Calculations on the surface reaction SiH3CH3* → SiH2CH3* + H* over PtSi(011), Si-terminated, axes b < a < c, with a preadsorbed F density of 7.6 per nm² (1.58 nm² surface supercell) with harmonic transition-state theory on rev-vdW-DF2 (remark: this method missed its lab check on clean surfaces' barriers; the surface itself rearranges; the layer rearranges into a lower form than its reference; it may split as it lands; the layer has a lower arrangement that the search missed; the saddle has no imaginary mode on a rigid slab; counts from the reactant's rearranged layer; the top may be too high, as its layer is in a higher form than the reactant's; may include a further rebuilding of the surface) yield a log10 of the rate constant of the forward reaction in s⁻¹ at 200 °C of 4.6, a log10 of the rate constant of the forward reaction in s⁻¹ at 300 °C of 5.9 and a log10 of the rate constant of the forward reaction in s⁻¹ at 400 °C of 6.9.